Computed values

r²SCAN run on CaAu₅Ga (space group I4̄m2) finished: states at Fermi level with spin-orbit coupling = 0.33 per eV per atom
r²SCAN+U+rVV10 run on MoOI2 (space group C2/m) finished: states at Fermi level with spin-orbit coupling = 0.13 per eV per atom
r²SCAN run on TmIrGe (space group Pnma) finished: states at Fermi level with spin-orbit coupling = 0.30 per eV per atom
r²SCAN run on MgPdPt3 (space group P21/m) finished: states at Fermi level with spin-orbit coupling = 0.76 per eV per atom
r²SCAN run on ZrPdAuGa (space group F4̄3m) finished: states at Fermi level with spin-orbit coupling = 0.39 per eV per atom
r²SCAN+rVV10 run on Na₂Cu₂Te₃ (space group C2/m) finished: states at Fermi level with spin-orbit coupling = 0.35 per eV per atom
r²SCAN run on Sr₂In₇Sn (space group P4̄m2) finished: states at Fermi level with spin-orbit coupling = 0.26 per eV per atom
r²SCAN run on PtAu₂Zn (space group P4/mmm) finished: states at Fermi level with spin-orbit coupling = 0.17 per eV per atom
r²SCAN run on CoRhPt₆ (space group P4/mmm) finished: states at Fermi level with spin-orbit coupling = 1.06 per eV per atom, cohesive energy with spin-orbit coupling = 5.16 eV/atom
r²SCAN run on ScTiTa2C4 (space group P2/m) finished: states at Fermi level with spin-orbit coupling = 0.20 per eV per atom, cohesive energy with spin-orbit coupling = 7.63 eV/atom
r²SCAN run on TiTaCAs (space group P-6m2) finished: states at Fermi level with spin-orbit coupling = 0.20 per eV per atom
r²SCAN run on HfVFe₄ (space group F4̄3m) finished: states at Fermi level with spin-orbit coupling = 0.82 per eV per atom, cohesive energy with spin-orbit coupling = 4.96 eV/atom
r²SCAN run on HfZr₂ (space group P6̄2m) finished: states at Fermi level with spin-orbit coupling = 0.73 per eV per atom, cohesive energy with spin-orbit coupling = 5.72 eV/atom
r²SCAN+rVV10 run on Yb₂MgSe₄ (space group Fd3̄m) finished: states at Fermi level with spin-orbit coupling = 0.51 per eV per atom
r²SCAN run on HfPd₆In (space group P4/mmm) finished: states at Fermi level with spin-orbit coupling = 0.24 per eV per atom
r²SCAN run on Ca₅Pb₃ (space group P6₃/mcm) finished: states at Fermi level with spin-orbit coupling = 0.77 per eV per atom
r²SCAN run on TiCo2Sn2 (space group Pmmn) finished: states at Fermi level with spin-orbit coupling = 0.30 per eV per atom
r²SCAN run on Mg₃Pd₄Sn (space group I4/mmm) finished: states at Fermi level with spin-orbit coupling = 0.36 per eV per atom
r²SCAN run on HfPd₁₂Al₃ (space group P4/mmm) finished: states at Fermi level with spin-orbit coupling = 0.61 per eV per atom
r²SCAN run on ZrPtAl₅ (space group P4/mmm) finished: states at Fermi level with spin-orbit coupling = 0.30 per eV per atom, cohesive energy with spin-orbit coupling = 4.76 eV/atom
r²SCAN run on Nb2RhAu (space group P4/mmm) finished: states at Fermi level with spin-orbit coupling = 0.63 per eV per atom
r²SCAN run on Ca₂Ir₃PtSi₄ (space group P4̄m2) finished: states at Fermi level with spin-orbit coupling = 0.48 per eV per atom, cohesive energy with spin-orbit coupling = 5.65 eV/atom
r²SCAN+rVV10 run on K₂CePu₂S₆ (space group C2/m) finished: states at Fermi level with spin-orbit coupling = 0.65 per eV per atom
r²SCAN run on BaPtGe₂ (space group Cmcm) finished: states at Fermi level with spin-orbit coupling = 0.49 per eV per atom
r²SCAN run on La₂Rh₃IrGa₄ (space group P4̄m2) finished: states at Fermi level with spin-orbit coupling = 0.43 per eV per atom
r²SCAN run on Ag₂Ta₃TeS₆ (space group Amm2) finished: states at Fermi level with spin-orbit coupling = 0.28 per eV per atom
r²SCAN run on CoAuSe2 (space group P63/mmc) finished: states at Fermi level with spin-orbit coupling = 0.10 per eV per atom
r²SCAN+rVV10 run on Li₂Cu₂HfTe₄ (space group C2/m) finished: states at Fermi level with spin-orbit coupling = 0.11 per eV per atom
r²SCAN+rVV10 run on Rb3SnSb3 (space group Cm) finished: states at Fermi level with spin-orbit coupling = 0.017 per eV per atom
r²SCAN run on Sr₄IrBi (space group C2/c) finished: states at Fermi level with spin-orbit coupling = 0.42 per eV per atom
r²SCAN run on Sr₂Ir₅Si₄ (space group Fmmm) finished: states at Fermi level with spin-orbit coupling = 0.39 per eV per atom
r²SCAN run on NaCeAu₂P₂ (space group P3̄m1) finished: states at Fermi level with spin-orbit coupling = 0.08 per eV per atom